Calculated properties

MACE-MPA-0 (machine-learned potential) predicts that Mg3CrN4 (C2/m) has a shear modulus (Hill average) of 50.43 GPa, a Young's modulus (Hill average) of 131.2 GPa, a Poisson's ratio (Hill average) of 0.301, a longitudinal speed of sound in a polycrystal of 7.494 km/s, a transverse speed of sound in a polycrystal of 3.999 km/s and an elastic Debye temperature of 582.4 K.
r2SCAN+rVV10 gives GaBNP (C2/m) a shear modulus (Hill average) of 48.69 GPa, a Young's modulus (Hill average) of 121.4 GPa and a Poisson's ratio (Hill average) of 0.247.